Be2CdZnS4 [P3m1] by AM05 -> theoretical band-gap energy 1.92 eV
alpha-GeTe [R3m, rhombohedral], external pressure of 0.5 GPa by HSE06 -> theoretical Eg^dir 0.983 eV
orthorhombic Hg3BeSeTe3 [Pmm2, orthorhombic] by ωB97X -> mean atomic volume 30.4 Å^3/atom
CsGeTeS2 [P1] by r2SCAN -> mean atomic volume 36.1 Å^3/atom